First-principles data

With r2SCAN, we obtain for Al₂Pa [I4₁/amd, no. 141] a volume per atom of 20 Å³ per atom.
With r2SCAN+U, we obtain for Pd₂Mn₂K₃F₁₂ [P1, no. 1] a volume per atom of 15 Å³ per atom.